α-PbO2-type germanium oxide(001) surface, 7.2 Å film by DFT-PBEsol -> mean nearest-neighbour (NN) spacing 1.790 Å, extent of the slab's atomic coordinates along the surface normal 6.730 Å, minimum interatomic distance 1.753 Å